Simulation summary

C9H10HoN3O9 (P-1) by r²SCAN+rVV10 => stiffness coefficient c11 54.3 GPa, stiffness coefficient c12 29.3 GPa, stiffness coefficient c13 28.9 GPa, stiffness coefficient c22 37.4 GPa, stiffness coefficient c23 25.7 GPa, stiffness coefficient c33 55.3 GPa
Cd2 I1 P3 (C2/c) by r²SCAN => stiffness coefficient c46 -4.3 GPa
Ni2 O16 P4 Sr2 Zn1 (P1) by r²SCAN+U => stiffness coefficient c45 -3.7 GPa, stiffness coefficient c46 4.2 GPa, stiffness coefficient c56 5.5 GPa
B4 Ca1 F2 O6 (P-1) by r²SCAN => stiffness coefficient c24 -6.0 GPa, stiffness coefficient c25 -0.9 GPa, stiffness coefficient c26 -17.1 GPa, stiffness coefficient c34 -6.7 GPa, stiffness coefficient c35 -1.3 GPa, stiffness coefficient c36 3.2 GPa
La2Zn4GaAl3 (P-4m2) by r²SCAN => stiffness coefficient c11 138 GPa, stiffness coefficient c12 31.8 GPa, stiffness coefficient c13 59.0 GPa, stiffness coefficient c33 120 GPa, stiffness coefficient c44 59.2 GPa, stiffness coefficient c66 49.3 GPa
Pt4 Si4 Sr3 (Immm) by r²SCAN => stiffness coefficient c44 43.5 GPa, stiffness coefficient c55 51.9 GPa, stiffness coefficient c66 28.4 GPa
TaV6W5 (Immm) by r²SCAN => stiffness coefficient c11 309 GPa, stiffness coefficient c12 192 GPa, stiffness coefficient c13 241 GPa, stiffness coefficient c22 361 GPa, stiffness coefficient c23 187 GPa, stiffness coefficient c33 308 GPa
C2H5N3NaO4PS (P-1) by r²SCAN+rVV10 => stiffness coefficient c45 3.2 GPa, stiffness coefficient c46 -1.2 GPa, stiffness coefficient c56 0.4 GPa
Ga1 Ge1 Y2 (P2_1/m) by r²SCAN => stiffness coefficient c11 166 GPa, stiffness coefficient c12 32.3 GPa, stiffness coefficient c13 43.7 GPa, stiffness coefficient c22 162 GPa, stiffness coefficient c23 48.5 GPa, stiffness coefficient c33 141 GPa
Cu3 In1 Y4 (Pmm2) by r²SCAN => stiffness coefficient c44 32.3 GPa, stiffness coefficient c55 5.2 GPa, stiffness coefficient c66 44.0 GPa
Ta2RhIrSn2 (Pm) by r²SCAN => stiffness coefficient c11 298 GPa, stiffness coefficient c12 136 GPa, stiffness coefficient c13 132 GPa, stiffness coefficient c22 299 GPa, stiffness coefficient c23 131 GPa, stiffness coefficient c33 303 GPa
Al3 Ca2 Ge1 Pt4 (P-4m2) by r²SCAN (remark: elastically unstable) => stiffness coefficient c11 133 GPa, stiffness coefficient c12 74.9 GPa, stiffness coefficient c13 118 GPa, stiffness coefficient c33 150 GPa, stiffness coefficient c44 35.4 GPa, stiffness coefficient c66 -18.1 GPa
Ca1 In1 Mg1 (P-62m) by r²SCAN => stiffness coefficient c11 83.1 GPa, stiffness coefficient c12 17.1 GPa, stiffness coefficient c13 27.4 GPa, stiffness coefficient c33 47.9 GPa, stiffness coefficient c44 39.9 GPa
CoBr2·4H2O (P2_1/c) by r²SCAN+U+rVV10 => stiffness coefficient c46 -1.9 GPa
Ge2 Si2 Sr3 (Immm) by r²SCAN => stiffness coefficient c11 84.0 GPa, stiffness coefficient c12 27.8 GPa, stiffness coefficient c13 26.9 GPa, stiffness coefficient c22 88.4 GPa, stiffness coefficient c23 24.0 GPa, stiffness coefficient c33 96.7 GPa
Ag1 As1 Ge2 S6 (C2/c) by r²SCAN => stiffness coefficient c11 62.9 GPa, stiffness coefficient c12 15.5 GPa, stiffness coefficient c13 23.1 GPa, stiffness coefficient c22 45.7 GPa, stiffness coefficient c23 23.7 GPa, stiffness coefficient c33 77.7 GPa
Ca3 O6 Ru1 (R-3) by r²SCAN => stiffness coefficient c11 193 GPa, stiffness coefficient c12 78.7 GPa, stiffness coefficient c13 87.7 GPa, stiffness coefficient c33 148 GPa, stiffness coefficient c44 40.4 GPa, stiffness coefficient c14 1.7 GPa
Bi5 N1 O10 (P2_1/c) by r²SCAN => stiffness coefficient c11 62.1 GPa, stiffness coefficient c12 20.3 GPa, stiffness coefficient c13 19.5 GPa, stiffness coefficient c22 59.5 GPa, stiffness coefficient c23 22.4 GPa, stiffness coefficient c33 76.4 GPa
Fe5Ni4 (I4/mmm) by r²SCAN => stiffness coefficient c11 295 GPa, stiffness coefficient c12 93.4 GPa, stiffness coefficient c13 181 GPa, stiffness coefficient c33 220 GPa, stiffness coefficient c44 101 GPa, stiffness coefficient c66 51.3 GPa
Al4 Co1 Rh1 Y2 (Amm2) by r²SCAN => stiffness coefficient c11 157 GPa, stiffness coefficient c12 90.4 GPa, stiffness coefficient c13 62.9 GPa, stiffness coefficient c22 180 GPa, stiffness coefficient c23 66.4 GPa, stiffness coefficient c33 113 GPa
Ni2 Zn3 Zr2 (C2/m) by r²SCAN => stiffness coefficient c46 -7.2 GPa
In7 Sc3 (C2/m) by r²SCAN => stiffness coefficient c11 115 GPa, stiffness coefficient c12 41.1 GPa, stiffness coefficient c13 38.2 GPa, stiffness coefficient c22 113 GPa, stiffness coefficient c23 47.3 GPa, stiffness coefficient c33 126 GPa
Co1 S4 Ti2 (C2/m) by r²SCAN => stiffness coefficient c44 54.5 GPa, stiffness coefficient c55 49.8 GPa, stiffness coefficient c66 72.7 GPa, stiffness coefficient c15 -5.2 GPa, stiffness coefficient c25 -0.5 GPa, stiffness coefficient c35 -7.9 GPa
La6 Pd1 Rh2 Ru1 (R3) by r²SCAN => stiffness coefficient c11 64.9 GPa, stiffness coefficient c12 38.1 GPa, stiffness coefficient c13 35.5 GPa, stiffness coefficient c33 72.3 GPa, stiffness coefficient c44 17.8 GPa, stiffness coefficient c14 -0.2 GPa